Computed values

## solid CH8BN (SMILES [BH3-][NH2+]C), molecular crystal, space group Pnma, 4 formula units per primitive cell
rev-vdW-DF2 results
mean B-N bond length: 1.596 Å
shortest intermolecular B-H contact: 2.51 Å
shortest intermolecular H-H contact: 1.87 Å
shortest intermolecular N-B contact: 3.42 Å

## solid C4H16B2N2 (SMILES C[N+]1(C)[BH2-][N+](C)(C)[BH2-]1), molecular crystal, space group P-1, 1 formula unit per primitive cell
rev-vdW-DF2 results
mean B-N bond length: 1.606 Å
shortest intermolecular B-H contact: 2.87 Å
shortest intermolecular H-H contact: 2.41 Å
shortest intermolecular C-H contact: 3.09 Å